PET-MAD-S 1.6 (machine-learned potential) gives Sr2ZrTiO6 (I4/m) (+0.5% uniaxial strain along [001]) a cell volume per atom of 13 Å³/atom. GFN1-xTB (tight binding) predicts that HfSi3C4 (P3m1, trigonal) (P = 1.5 GPa) has a cell volume per atom of 12 Å³/atom. PET-OMat-S (machine-learned potential) gives MnFePd3Co3 (P2/m) (+3% biaxial strain in the (010) plane) a cell volume per atom of 13 Å³/atom. PET-OMat-S (machine-learned potential) gives TaGe (I41md) a cell volume per atom of 18 Å³/atom. r2SCAN+rVV10 gives In3Ga3WO12 (R3, rhombohedral) a cell volume per atom of 11 Å³/atom. DFT (PBE) gives Mn3Fe9Co4 (Pmmm, orthorhombic) a cell volume per atom of 11 Å³/atom. DFT (PBEsol) predicts that In5AlSb2As4 (Pmm2) has a cell volume per atom of 29 Å³/atom. PET-OMAD-S (machine-learned potential) gives YScInN3 (Imm2, orthorhombic) ((001) plane strained biaxially by -1.6%) a cell volume per atom of 12 Å³/atom.